| Compound | Case | Theory | Remark | Result |
|---|---|---|---|---|
| reaction [NbOCl(OH)3(H2O)]⁻ + Cl⁻ + H⁺ ⇌ [NbOCl2(OH)2(H2O)]⁻ + H2O in aqueous solution | - | LC-ωPBE-D3(BJ)/SMD//B3LYP-D4 with no outer waters and a literature proton hydration energy | not checked against measurements, and ωB97M-V/SMD's mean absolute error on binding constants is 8.1 log units | log10 of the equilibrium constant at 25 °C 9.7 |
| ligand exchange between [Ge(OH)5]⁻ and H2O2 yielding [Ge(HO2)(OH)4]⁻ and H2O in aqueous solution | ligand, in any protonation state: peroxide | LC-ωPBE-D3(BJ)/SMD//B3LYP-D4 with no outer waters | not checked against measurements, and ωB97M-V/SMD's mean absolute error on binding constants is 8.1 log units | log10 of the equilibrium constant at 25 °C 1.5 |
| aqueous ligand substitution [Hf(OH)4(H2O)2] + NH3 → [Hf(NH3)(OH)4(H2O)] + H2O | - | ωB97M-V/SMD//B3LYP-D4 with 12 explicit outer waters plus a DLPNO-CCSD(T) correction found without them | not checked against measurements, and ωB97M-V/SMD's mean absolute error on binding constants is 1.8 log units | log10 of the equilibrium constant at 25 °C 2.1 |
| the aqueous equilibrium [Ru(HO2)(OH)3(H2O)2] + H2O2 ⇌ [Ru(HO2)2(OH)2(H2O)2] + H2O | ligand, in any protonation state: peroxide | r2SCAN-D4/SMD//B3LYP-D4 with no outer waters | not checked against measurements, and ωB97M-V/SMD's mean absolute error on binding constants is 8.1 log units | log10 of the equilibrium constant at 25 °C 5.5 |
| ligand exchange between [MoOF4(H2O)]⁻ and HF yielding [MoF5(OH)]⁻ and H2O in aqueous solution | - | LC-ωPBE-D3(BJ)/SMD//B3LYP-D4 with no outer waters | not checked against measurements, and ωB97M-V/SMD's mean absolute error on binding constants is 8.1 log units | log10 of the equilibrium constant at 25 °C -8.8 |
| the aqueous equilibrium [RuO2F(OH)(H2O)] + HF ⇌ [RuO2F2(H2O)2] | - | ωB97M-V/SMD//B3LYP-D4 with 12 explicit outer waters | not checked against measurements, and ωB97M-V/SMD's mean absolute error on binding constants is 1.8 log units | log10 of the equilibrium constant at 25 °C -0.7; standard Gibbs energy of reaction at 25 °C 4.2 kJ/mol |
| binding of neutral C6H5NO2 to [WO2(OH)2(H2O)2] in water yielding [WO2(C6H4NO2)(OH)(H2O)] and 2 H2O | ligand, in any protonation state: picolinate | r2SCAN-D4/SMD//B3LYP-D4 with no outer waters | not checked against measurements, and ωB97M-V/SMD's mean absolute error on binding constants is 8.1 log units | log10 of the equilibrium constant at 25 °C 5.0 |
| binding of neutral C9H7NO to [Ti(OH)4(H2O)2] in water yielding [Ti(C9H6NO)(OH)3(H2O)] and 2 H2O | ligand, in any protonation state: 8-hydroxyquinolinate | LC-ωPBE-D3(BJ)/SMD//B3LYP-D4 with no outer waters | not checked against measurements, and ωB97M-V/SMD's mean absolute error on binding constants is 8.1 log units | log10 of the equilibrium constant at 25 °C 10.3 |
| ligand exchange between [WO(O2)2(OH)(H2O)]⁻ and H2O2 yielding [WO(HO2)(O2)2(H2O)]⁻ and H2O in aqueous solution | ligand, in any protonation state: peroxide | ωB97M-V/SMD//B3LYP-D4 with 12 explicit outer waters | not checked against measurements, and ωB97M-V/SMD's mean absolute error on binding constants is 1.8 log units | log10 of the equilibrium constant at 25 °C -1.9; standard Gibbs energy of reaction at 25 °C 10.7 kJ/mol |
| binding of neutral C2H8O7P2 to [Hf(OH)4(H2O)2] in water yielding [Hf(C2H5O7P2)(OH)(H2O)3] and 2 H2O | ligand, in any protonation state: 1-hydroxyethane-1,1-diphosphonate | ωB97M-V/C-PCM//B3LYP-D4 with no outer waters | not checked against measurements, and ωB97M-V/SMD's mean absolute error on binding constants is 8.1 log units | log10 of the equilibrium constant at 25 °C 17.8 |
| aqueous ligand exchange reaction [MoO3(C2H4NO2)(OH)]²⁻ + C2H5NO2 → [MoO3(C2H4NO2)2]²⁻ + H2O | ligand, in any protonation state: glycinate | r2SCAN-D4/SMD//B3LYP-D4 with no outer waters | not checked against measurements, and ωB97M-V/SMD's mean absolute error on binding constants is 8.1 log units | log10 of the equilibrium constant at 25 °C 3.0 |
| binding of neutral C2H8O7P2 to [NbO(OH)3(H2O)2] in water yielding [NbO(C2H6O7P2)(OH)(H2O)2] and 2 H2O | ligand, in any protonation state: 1-hydroxyethane-1,1-diphosphonate | PBE0-D3(BJ)/SMD//B3LYP-D4 with 12 explicit outer waters | not checked against measurements, and ωB97M-V/SMD's mean absolute error on binding constants is 1.8 log units; a species often fell apart among outer waters | log10 of the equilibrium constant at 25 °C 10.6 |
| aqueous ligand exchange reaction [TiO(OH)4]²⁻ + C4H6O6 → [Ti(C4H3O6)(OH)3(H2O)]²⁻ + H2O | ligand, in any protonation state: L-tartrate | PBE0-D3(BJ)/SMD//B3LYP-D4 with 12 explicit outer waters | not checked against measurements, and ωB97M-V/SMD's mean absolute error on binding constants is 1.8 log units | log10 of the equilibrium constant at 25 °C 18.6 |
| ligand exchange between [Sb(OH)4]⁻ and C2H4O2 yielding [Sb(C2H3O2)(OH)3]⁻ and H2O in aqueous solution | ligand, in any protonation state: acetate | DLPNO-CCSD(T)/CBS//B3LYP-D4 plus ωB97M-V/SMD solvation with no outer waters | not checked against measurements, and ωB97M-V/SMD's mean absolute error on binding constants is 8.1 log units | log10 of the equilibrium constant at 25 °C 8.4 |
| the aqueous equilibrium [WO(O2)2(OH)2]²⁻ + H2O2 ⇌ [WO(O2)3]²⁻ + 2 H2O | ligand, in any protonation state: peroxide | r2SCAN-D4/SMD//B3LYP-D4 with no outer waters | not checked against measurements, and ωB97M-V/SMD's mean absolute error on binding constants is 8.1 log units | log10 of the equilibrium constant at 25 °C 6.2 |
| aqueous ligand substitution [RuO(OH)4] + H2O2 → [RuO(O2)(OH)2(H2O)] + H2O | ligand, in any protonation state: peroxide | PBE0-D3(BJ)/SMD//B3LYP-D4 with 12 explicit outer waters | not checked against measurements, and ωB97M-V/SMD's mean absolute error on binding constants is 1.8 log units; a structure keeps a stray imaginary mode; a ligand is largely a radical, so the oxidation state is only formal | log10 of the equilibrium constant at 25 °C 11.2 |